Simulation summary

Task: estimate the DFT (PBE) result for a 2D form of yttrium(III) chloride.
Answer: theoretical smallest direct gap 5.121 eV

Task: estimate the GW (G0W0 from PBE) result for 1T-tin(IV) sulfide (-3% uniaxial strain along [11-20], other dimensions held).
Answer: theoretical band gap 1.94 eV
In the lab, unstrained SnS2 (CdI2 type, P-3m1) shows a band gap of 2.22 eV (single crystal, 300 K, indirect, allowed transitions, optical absorption).

Q: What does PET-OMat-S (machine-learned potential) give for Fe3CdSn (space group R3m) (-1.5% biaxial strain in the (0001) plane)?
A: The volume is 15.6 Å³ per atom.

Task: estimate the PET-OMAD-S (machine-learned potential) result for GaAlP2 (space group P3m1).
Answer: volume 20.3 Å³ per atom

Q: What does PET-OMat-S (machine-learned potential) give for HfWZn6 (space group P4/mmm) (remark: without LO-TO splitting)?
A: The highest zone-center phonon frequency is 206 cm⁻¹.

Q: What does MACE-MPA-0 (machine-learned potential) give for Fe3P2O10 (space group C2/m) (+2% uniaxial strain along [100], other dimensions held)?
A: The energy relative to the unstrained cell is 2.020 meV/atom and the uniaxial stress, positive in tension is 2.633 GPa.

Task: estimate the DFT (PBE) result for SrMnSi2 (space group I4/mmm).
Answer: density of states within about 0.2 eV of the Fermi level 0.624 states/eV per atom, spin polarisation near the Fermi level -27.13 % and largest spin moment on one atom 2.192 μB

Task: estimate the DFT (PBEsol) result for Ta3NbO10 (space group Pm).
Answer: shortest distance from Ta to its first shell of neighbours 1.879 Å and longest distance from Ta to its first shell of neighbours 2.202 Å